{"formula": "Cd₆SeTe₅", "sg": "P3m1, #156", "xc": "MACE-MPA-0 (machine-learned potential)", "enthalpy of formation [eV atom⁻¹]": -0.51}